DFT results

CdSn2Te3 (I4/mmm), neutral Te-on-Sn antisite, 30-atom cell by optPBE-vdW => D(E) averaged from about 0.4 eV below to about 0.4 eV above EF 0.249 states/eV per atom
D022 VPt₃ (I4/mmm), As_Pt (site 2 of 2), 1 in 24 by SevenNet-0 (machine-learned potential) => substitutional energy 0.82 eV
KHI₂ (I4/mcm) by vdW-DF-cx => bulk elastic modulus 12 GPa
Mg₃Y₃AgCuZn (P6̄), Znᵢ (q = 0), 27-atom cell by MS0 (remark: doubtful: a label or description may not fit the structure that was computed) => D(E) averaged from about 0.4 eV below to about 0.4 eV above EF 0.698 states/eV per atom
ordered Sr₀.₂₅Ca₀.₇₅Pd (P4/mmm), Caᵢ (q = 0), 32-atom cell by r²SCAN => greatest distance moved by any host atom 1.320 Å
silver hexafluorotantalate (AgTaF₆) (P4₂/mcm) by r²SCAN => theoretical largest spacing between adjacent energy levels near the Fermi level 3.791 eV, theoretical energy separation between the highest filled and lowest empty states 3.791 eV
niobium chromium boride (NbCrB₈) (C2/m) by r²SCAN => bulk elastic modulus 261 GPa
intermetallic HfCu₈In₃ (Cm), Ag_In (next to 12 Cu, 3 Hf and 1 In), 1 in 9 by PBEsol => D(E) averaged from about 0.4 eV below to about 0.4 eV above EF 0.246 states/eV per atom
MgZn4Se5 (I-4), (100) surface, 18.0 Å film by HSEsol => electron affinity (EA) 4.42 eV
Ca2Cu4PtGe3 (C222), Al substituting for Ge (4-fold site), 1 in 9 by HSE06 => D(E) averaged from about 0.4 eV below to about 0.4 eV above EF 0.314 states/eV per atom
intermetallic Pd₄Au₅(100) surface (I4/mmm), 4.3 Å film by HSE03 => theoretical bandgap energy 0.00 eV
intermetallic RhNi₅In₃Sn₃ (Pmm2), V_Sn (q = 0) (next to 3 In, 4 Ni and 2 Rh), 24-atom cell by PBEsol => D(E) averaged from about 0.4 eV below to about 0.4 eV above EF 0.527 states/eV per atom
vanadium tungsten nitride (V₃W₃N₄) (P4mm), (110) slab, 8.2 Å film by HSE06 => D(E) averaged from about 0.2 eV below to about 0.2 eV above EF 0.472 states/eV per atom
Cu2HgSnTe4 (I-42m), Ge substituting for Hg, 1 in 4 by r²SCAN => theoretical energy separation between the highest filled and lowest empty states 0.000 eV
intermetallic Mg₁₁PbNb₄Ir₁₆ (I4/mmm) by r2SCAN+SOC => D(E) averaged from about 0.4 eV below to about 0.4 eV above EF 0.189 states/eV per atom
lithium palladium iodide (Li₂PdI₆) (P3̄1m), freestanding sheet, 2 layers by rev-vdW-DF2 => electron affinity (EA) 5.45 eV
magnesium vanadium oxide (Mg₅VO₆) (C2/m) by HSE06 => theoretical largest spacing between adjacent energy levels near the Fermi level 3.058 eV, theoretical energy separation between the highest filled and lowest empty states 3.058 eV, maximum spin magnetic moment on a single atom 2.391 μB
ordered La₂S₀.₅Se₂.₅ (Immm) by PET-OMat-S (machine-learned potential) => formation energy per atom -1.99 eV atom⁻¹
intermetallic VMnFeCo(110) surface (F4̄3m), 8.0 Å film by r²SCAN (remark: doubtful) => work function Φ 4.74 eV
diiron phosphide (Fe₂P) (Pnma), (001) slab, 12.9 Å film by PBEsol => average nearest-neighbour interatomic distance 2.181 Å, separation of the film's two opposite outermost atomic planes 11.44 Å, shortest interatomic distance 2.112 Å
CaAgAsO₄ (I4̄) by rMS-RPBEl => hole effective mass (harmonic mean over directions) 4.941 m_0
intermetallic ScW₂Fe₉ (R3̄m), V_W (q = 0), 36-atom cell by PBEsol => near-EF spin polarization -2.27 %, total magnetization of the cell 34.03 μB, maximum spin magnetic moment on a single atom 1.809 μB
Sr3SeTe2 (C2/m), P substituting for Se, 1 in 5 by LMBJ => total magnetization of the cell 1 μB, maximum spin magnetic moment on a single atom 0.329 μB
intermetallic MgSc₂In (Cmcm), Pb_In, 1 in 12 by r²SCAN => substitutional energy 0.07 eV
ScGe2 (Cmcm), (100) surface, 5.8 Å film by HISS => work function Φ 4.07 eV
barium calcium iron nitride (BaCaFeN₂) (C2/m), (010) slab, 4.9 Å film by PBEsol+SOC (remark: not the ground state) => work function Φ 2.45 eV
intermetallic AgCu₈Sn₃ (C2), V_Cu (q = 0) (site 3 of 5), 48-atom cell by PBEsol => D(E) averaged from about 0.4 eV below to about 0.4 eV above EF 0.272 states/eV per atom
NiSiP2 (P3m1), Sb substituting for Si, 1 in 9 by HSE06 => substitutional energy 1.43 eV
intermetallic Sc₄AuGa₃ (Pmm2), Ga_Sc (q = 0) (next to 2 Au and 5 Ga), 32-atom cell, from the pure elements by HSE06 (remark: doubtful: it includes the strain energy of another functional's geometry) => formation enthalpy 1.46 eV
intermetallic MgPt₂In (P4/mmm) by r²SCAN => lattice parameter a 4.183 Å, cell length c 3.775 Å
iron thallium sulfide (Fe₂TlS₂) (I4/mmm), Hᵢ (q = 0), 25-atom cell, from the pure elements by PBEsol => formation enthalpy 0.90 eV
ordered Cd₀.₈Zn₀.₂S₀.₂Te₀.₈ (Imm2) by HSE06 => theoretical Eg^dir 1.552 eV, hole effective mass (harmonic mean over directions) 0.256 m_0